Simulation summary

We ran DFT-r2SCAN on a substrate-free layer, 0.77 nm thick, parallel to the (100) plane of cubic Ir (No. 225) (4 atomic layers, with 6.7 F atoms/nm² adsorbed in an ordered layer on the top face) and found that its relaxed interlayer spacing (layers 1 and 2 from the top) is 1.870 Å, its relaxed interlayer spacing (layers 2 and 3 from the top) is 1.955 Å and its relaxed interlayer spacing (layers 3 and 4 from the top) is 1.824 Å.

We ran DFT-r2SCAN on a substrate-free layer, 0.18 nm thick, parallel to the (111) plane of cubic Mo (No. 229) (2 atomic layers) (remark: magnetic here, unlike the bulk, perhaps spuriously) and found that its relaxed interlayer spacing (layers 1 and 2 from the top) is 0.595 Å.

We ran DFT-r2SCAN on a substrate-free layer, 0.72 nm thick, parallel to the (110) plane of cubic Al3Sc intermetallic (No. 221) (5 atomic layers, both faces Al-terminated, with 4.2 O atoms/nm² adsorbed in an ordered layer on the top face) and found that its relaxed interlayer spacing (layers 1 and 2 from the top) is 1.384 Å, its relaxed interlayer spacing (layers 2 and 3 from the top) is 1.485 Å and its relaxed interlayer spacing (layers 3 and 4 from the top) is 1.540 Å.

When a free-standing 1.21 nm thick (110) film of NiAl (Pm-3m) (6 atomic layers, with 8.6 O atoms/nm² adsorbed in an ordered layer on the top face) is calculated with DFT-r2SCAN, the relaxed interlayer spacing (layers 1 and 2 from the top) is 2.086 Å, the relaxed interlayer spacing (layers 2 and 3 from the top) is 2.021 Å and the relaxed interlayer spacing (layers 3 and 4 from the top) is 2.036 Å.

When a substrate-free layer, 3.04 nm thick, parallel to the (100) plane of cubic Rh (No. 225) (16 atomic layers) is calculated with DFT-r2SCAN, the relaxed interlayer spacing (layers 1 and 2 from the top) is 1.821 Å, the relaxed interlayer spacing (layers 2 and 3 from the top) is 1.907 Å and the relaxed interlayer spacing (layers 3 and 4 from the top) is 1.913 Å.

We ran DFT-r2SCAN on a substrate-free layer, 1.71 nm thick, parallel to the (0001) plane of hexagonal Ru (No. 194) (8 atomic layers) and found that its relaxed interlayer spacing (layers 1 and 2 from the top) is 2.050 Å, its relaxed interlayer spacing (layers 2 and 3 from the top) is 2.139 Å and its relaxed interlayer spacing (layers 3 and 4 from the top) is 2.136 Å.

We ran DFT-r2SCAN on a substrate-free layer, 2.33 nm thick, parallel to the (100) plane of cubic titanium nitride (TiN) (No. 225) (11 atomic layers) and found that its relaxed interlayer spacing (layers 1 and 2 from the top) is 2.091 Å, its relaxed interlayer spacing (layers 2 and 3 from the top) is 2.116 Å and its relaxed interlayer spacing (layers 3 and 4 from the top) is 2.124 Å.

We ran DFT-r2SCAN on a substrate-free layer, 3.05 nm thick, parallel to the (110) plane of cubic nickel silicide (NiSi2) (No. 225) (16 atomic layers) and found that its relaxed interlayer spacing (layers 1 and 2 from the top) is 1.895 Å, its relaxed interlayer spacing (layers 2 and 3 from the top) is 1.912 Å and its relaxed interlayer spacing (layers 3 and 4 from the top) is 1.893 Å.